Compound & Space group & System & Theory & Remark & Self-trapping energy [eV] \\
\hline
CdZn4Se5 & I-4m2 & self-trapped electron & DFT (r2SCAN) & no self-trapped carrier was found & 0.00 \\